| compound | symmetry | theory | result |
|---|---|---|---|
| Mn5Si | Amm2 | r2SCAN | average partial charge on manganese by Bader partitioning 0.16 e; average partial charge on silicon by Bader partitioning -0.81 e |
| ZnCoFeGe | No. 119 | r2SCAN | average partial charge on iron by Bader partitioning 0.17 e; average partial charge on cobalt by Bader partitioning -0.19 e; average partial charge on zinc by Bader partitioning 0.23 e; average partial charge on germanium by Bader partitioning -0.20 e |
| ZrSb2 | No. 140 | r2SCAN | average partial charge on zirconium by Bader partitioning 1.31 e; average partial charge on antimony by Bader partitioning -0.66 e |
| PuScS3 | No. 62 | r2SCAN | average partial charge on scandium by Bader partitioning 1.87 e; average partial charge on plutonium by Bader partitioning 1.89 e; average partial charge on sulfur by Bader partitioning -1.25 e |
| Mn4MgO8 | No. 44 | r²SCAN+U | average partial charge on magnesium by Bader partitioning 1.76 e; average partial charge on manganese by Bader partitioning 1.90 e; average partial charge on oxygen by Bader partitioning -1.17 e |
| V2CuAl | P4/mmm | r2SCAN | average partial charge on vanadium by Bader partitioning 0.46 e; average partial charge on copper by Bader partitioning -1.43 e; average partial charge on aluminum by Bader partitioning 0.51 e |
| MoFeNi2 | I4/mmm | r2SCAN | average partial charge on molybdenum by Bader partitioning 0.56 e; average partial charge on iron by Bader partitioning 0.21 e; average partial charge on nickel by Bader partitioning -0.39 e |
| CeKI4 | No. 12 | r²SCAN+rVV10 | average partial charge on potassium by Bader partitioning 0.83 e; average partial charge on cerium by Bader partitioning 1.85 e; average partial charge on iodine by Bader partitioning -0.67 e |
| Er2Pd2Pb | P4/mbm | r2SCAN | average partial charge on erbium by Bader partitioning 1.60 e; average partial charge on palladium by Bader partitioning -1.28 e; average partial charge on lead by Bader partitioning -0.64 e |
| Eu2B5O9(OH)·H2O | P1 | r2SCAN | average partial charge on europium by Bader partitioning 1.66 e; average partial charge on hydrogen by Bader partitioning 0.60 e; average partial charge on boron by Bader partitioning 2.43 e; average partial charge on oxygen by Bader partitioning -1.57 e |
| AuSb2P | Cm | r2SCAN | average partial charge on gold by Bader partitioning -0.48 e; average partial charge on antimony by Bader partitioning 0.50 e; average partial charge on phosphorus by Bader partitioning -0.53 e |
| Pt4Rh2Sb | No. 12 | r2SCAN | average partial charge on rhodium by Bader partitioning -0.04 e; average partial charge on platinum by Bader partitioning -0.21 e; average partial charge on antimony by Bader partitioning 0.90 e |
| Ni8In2P | P4/mmm | r2SCAN | average partial charge on nickel by Bader partitioning -0.09 e; average partial charge on indium by Bader partitioning 0.53 e; average partial charge on phosphorus by Bader partitioning -0.35 e |
| Ba3Ga2Sn4 | C2/m | r2SCAN | average partial charge on barium by Bader partitioning 1.22 e; average partial charge on gallium by Bader partitioning -0.47 e; average partial charge on tin by Bader partitioning -0.68 e |
| TlCsIBr | No. 160 | r²SCAN+rVV10 | average partial charge on cesium by Bader partitioning 0.81 e; average partial charge on thallium by Bader partitioning 0.64 e; average partial charge on iodine by Bader partitioning -0.69 e; average partial charge on bromine by Bader partitioning -0.76 e |
| Bi2AuPu | No. 129 | r²SCAN+rVV10 | average partial charge on plutonium by Bader partitioning 1.33 e; average partial charge on gold by Bader partitioning -0.71 e; average partial charge on bismuth by Bader partitioning -0.31 e |
| LaCuAuSn2 | P4/nmm | r2SCAN | average partial charge on lanthanum by Bader partitioning 1.55 e; average partial charge on copper by Bader partitioning -0.48 e; average partial charge on gold by Bader partitioning -0.90 e; average partial charge on tin by Bader partitioning -0.09 e |
| RuIr5B4 | C2/m | r2SCAN | average partial charge on ruthenium by Bader partitioning 0.20 e; average partial charge on iridium by Bader partitioning -0.25 e; average partial charge on boron by Bader partitioning 0.26 e |
| Ni4La3 | No. 63 | r2SCAN | average partial charge on lanthanum by Bader partitioning 1.10 e; average partial charge on nickel by Bader partitioning -0.83 e |
| GaRh4Sc5 | No. 123 | r2SCAN | average partial charge on scandium by Bader partitioning 1.55 e; average partial charge on rhodium by Bader partitioning -1.63 e; average partial charge on gallium by Bader partitioning -1.24 e |
| CsTa2(P3O10)(PO4)2 | P-1 | r2SCAN | average partial charge on cesium by Bader partitioning 0.94 e; average partial charge on tantalum by Bader partitioning 3.18 e; average partial charge on phosphorus by Bader partitioning 3.89 e; average partial charge on oxygen by Bader partitioning -1.49 e |
| K2CdCr2O8·2H2O | No. 2 | r2SCAN | average partial charge on potassium by Bader partitioning 0.89 e; average partial charge on cadmium by Bader partitioning 1.45 e; average partial charge on chromium by Bader partitioning 2.19 e; average partial charge on oxygen by Bader partitioning -1.02 e; average partial charge on hydrogen by Bader partitioning 0.64 e |
| V6AuGa | C2/m | r2SCAN | average partial charge on vanadium by Bader partitioning 0.37 e; average partial charge on gold by Bader partitioning -1.72 e; average partial charge on gallium by Bader partitioning -0.50 e |
| Na3HoCl6 | P21/c | r²SCAN+rVV10 | average partial charge on sodium by Bader partitioning 0.89 e; average partial charge on holmium by Bader partitioning 2.13 e; average partial charge on chlorine by Bader partitioning -0.80 e |
| InSbSe3 | No. 36 | r²SCAN+rVV10 | average partial charge on indium by Bader partitioning 1.17 e; average partial charge on antimony by Bader partitioning 1.01 e; average partial charge on selenium by Bader partitioning -0.73 e |
| La2H2TeSe | No. 164 | r2SCAN | average partial charge on lanthanum by Bader partitioning 1.80 e; average partial charge on hydrogen by Bader partitioning -0.62 e; average partial charge on tellurium by Bader partitioning -1.11 e; average partial charge on selenium by Bader partitioning -1.24 e |
| AlFeY3S7 | No. 173 | r2SCAN | average partial charge on yttrium by Bader partitioning 2.06 e; average partial charge on iron by Bader partitioning 1.07 e; average partial charge on aluminum by Bader partitioning 2.36 e; average partial charge on sulfur by Bader partitioning -1.37 e |
| AlZn6Ca12 | No. 204 | r2SCAN | average partial charge on calcium by Bader partitioning 1.22 e; average partial charge on zinc by Bader partitioning -1.89 e; average partial charge on aluminum by Bader partitioning -3.23 e |
| Nb3TeI7 | No. 156 | r²SCAN+rVV10 | average partial charge on niobium by Bader partitioning 1.24 e; average partial charge on tellurium by Bader partitioning -0.51 e; average partial charge on iodine by Bader partitioning -0.46 e |
| Bi6Y5Sr | No. 12 | r²SCAN+rVV10 | average partial charge on strontium by Bader partitioning 1.36 e; average partial charge on yttrium by Bader partitioning 1.70 e; average partial charge on bismuth by Bader partitioning -1.65 e |
| FeLa6Br10 | No. 76 | r²SCAN+rVV10 | average partial charge on lanthanum by Bader partitioning 1.55 e; average partial charge on iron by Bader partitioning -1.85 e; average partial charge on bromine by Bader partitioning -0.74 e |
| Pt8As | No. 139 | r2SCAN | average partial charge on platinum by Bader partitioning -0.07 e; average partial charge on arsenic by Bader partitioning 0.55 e |